DFT results

Mg4Ga3InZn8 in P-1 / GGA-PBEsol / density of states N(E) averaged over approximately E_F ± 0.4 eV: 0.332 states/eV per atom / excess enthalpy over a mechanical mixture of C2/m Zn2GaMg and C2/m Zn2InMg: 5.757 meV/atom
PtCo2Fe, thin film exposing the (100) face, around 7 angstroms thick, outermost iron swapped out for ruthenium / GGA-PBEsol / E_vac − E_F: 5.0 eV
Co3PtGe4 in Pm / GGA-PBEsol / density of states N(E) averaged over approximately E_F ± 0.4 eV: 0.615 states/eV per atom
Nb3TaTi in C2/m / r²SCAN+SOC / density of states N(E) averaged over approximately E_F ± 0.2 eV: 1.425 states/eV per atom
Zn2Hg2CdTe5 in C2, (100) surface plane, 5.0 Å thick film / AM05 / ionization energy: 4.8 eV
CrVO4-type InPO4, Ga on the In site, sublattice concentration 1/8 / HSE06 hybrid DFT / theoretical largest E_g near the Fermi energy: 4.541 eV / theoretical highest occupied to lowest unoccupied eigenvalue gap: 4.541 eV; vs lab value: undoped InPO4 (orthorhombic, Cmcm): band gap = 4.5 eV
Ni3Rh2 in Immm, (001) surface plane, 12.8 Å thick film / r2SCAN meta-GGA / mean nearest-neighbor separation: 2.511 angstrom / film thickness measured between the outermost atomic centers: 11.41 angstrom / shortest nearest-neighbor distance: 2.491 angstrom
Ti2CN in P-1, neutral N-on-C antisite (site 1 of 2), 24-atom supercell / r2SCAN meta-GGA / average outward displacement of the defect's nearest neighbors: 0.009 angstrom / largest displacement magnitude among host-lattice atoms: 0.022 angstrom
CsCaMnCl6 in C2 / GGA-PBEsol / VRH shear modulus G: 4.97 GPa / E_Hill: 13.36 GPa / maximum atom-resolved spin moment: 3.561 μ_B / Poisson's ratio (Voigt–Reuss–Hill average): 0.343 / longitudinal wave velocity of the polycrystalline aggregate: 2.874 km/s / transverse wave speed c_T in a polycrystalline solid: 1.405 km/s
Y8GeAs4S3 in R-3m / r2SCAN meta-GGA / density of states N(E) averaged over approximately E_F ± 0.4 eV: 0.223 states/eV per atom
Bi2AgS3F in P21/m, (010) surface plane, 9.8 Å thick film / HSEsol+SOC / theoretical direct band gap: 1.558 eV
Ni2PtPdHf4Si4 in Pm / MACE-MPA-0 (machine-learned potential) / transverse wave speed c_T in a polycrystalline solid: 2.467 km/s / Debye temperature from elastic constants: 318.4 K
Cu4Ag5 in R3 / PET-MAD-S 1.6 (machine-learned potential) / formation energy per atom: 0.1 eV atom⁻¹
MAX-phase GaMo2C, Pt on the Mo site, sublattice concentration 1/16 / GGA-PBEsol / energy of substitution: 1.1 eV
NiCu3 in R-3m / HSE06 hybrid DFT / bulk elastic modulus: 147 GPa
CoPt5, (110) film, about 8 Å thick ({100} on the underlying cubic axes) / GGA-PBEsol / length of lattice vector a: 3.849 angstrom / unit-cell edge length b: 11.62 angstrom / mean nearest-neighbor separation: 2.615 angstrom / thickness excluding van der Waals radii: 5.772 angstrom
AlMg2NaS4 in I-42m, In on the Al site, sublattice concentration 1/8 / HSE06 hybrid DFT / energy of substitution: 1.5 eV
Sc2SeS in P63/mmc, Br substituting for Se, 1 in 8 / GGA-PBEsol / energy of substitution: 1.1 eV
In2ZnPdPt2Hf3 in Cm, neutral native Zn interstitial, 27-atom supercell / r2SCAN meta-GGA / density of states N(E) averaged over approximately E_F ± 0.4 eV: 0.342 states/eV per atom
GaIn6Ca in P4/mmm / r²SCAN+D4 / density of states N(E) averaged over approximately E_F ± 0.4 eV: 0.416 states/eV per atom
stannite Cu2CdGeSe4 in I-42m, Fe substituting for Cu, 1 in 8 / r2SCAN meta-GGA / net magnetic moment of the simulation cell (spin only): 3.074 μ_B / maximum atom-resolved spin moment: 2.961 μ_B
Cu2AgRu in P3m1, (11-20) surface plane, 4.0 Å thick film / HSE06 hybrid DFT / density of states N(E) averaged over approximately E_F ± 0.2 eV: 0.264 states/eV per atom / spin polarization ratio near the Fermi energy: -8.28 % / maximum atom-resolved spin moment: 1.499 μ_B
ZrB2 in P-3m1, Ni on the Zr site, sublattice concentration 1/18 / DFT-LDA (remark: doubtful: it includes the strain energy of another functional's geometry) / energy of substitution: 4.9 eV
MgGa2SnN4 in Pm, neutral Ga vacancy (site 2 of 2), 32-atom cell / MS-PBEl / net magnetic moment of the simulation cell (spin only): 3 μ_B / maximum atom-resolved spin moment: 0.569 μ_B